Computed values

LAK on r2SCAN geometries gives an O atom (bonded to 2 In and 1 Zn; 3.99 Å from the defect) at interstitial H (charge +1; as a hydroxyl; nearest metals In at 2.6 Å, In at 2.6 Å, Zn at 2.8 Å, Ga at 3.0 Å and Ga at 3.0 Å) in amorphous InGaZnO4 of low density (5.53 g/cm³) (remark: such values missed their lab check; a learned potential made the glass) a quadrupole coupling C_Q of ¹⁷O of 3.59 MHz.